r²SCAN on HSE06 geometries predicts that C on N's site next to a vacancy of N in h-BN [P63/mmc] (at the measured lattice, charge +1, spin 1/2, about Cs symmetry, nucleus: B with 1 N at 1.41 Å and 1 C at 1.51 Å, 1.51 Å from the atom with the most spin) (remark: in a test radical the isotropic part was over 25% off the all-electron value) has an a_iso(¹¹B) of -22.5 MHz and an axial part b of the boron-11 hyperfine tensor (where A∥ = a + 2b) of -2.67 MHz.